compound & system & functional & remark & quadrupole coupling C_Q of ¹⁷O [MHz] \\
\hline
amorphous InGaZnO4 of low density (5.24 g/cm³) & O atom (bonded to 1 In and 2 Zn; 2.98 Å from the defect) at interstitial H (charge -1; as H on metal; nearest metals Zn at 1.6 Å, Zn at 2.6 Å, Ga at 2.7 Å, Zn at 3.1 Å and In at 3.1 Å) & HSE06 on r²SCAN geometries & such values missed their lab check; a learned potential made the glass; usually not the lowest form at this charge & 5.02 \\